compound; symmetry; theory; polycrystalline longitudinal sound velocity [km/s]; isotropic aggregate V_S [km/s]; Θ_D (elastic) [K]
monoclinic Li4Ag3AuS4; C2/m; DFT (PBEsol); 3.429; 1.571; 199.2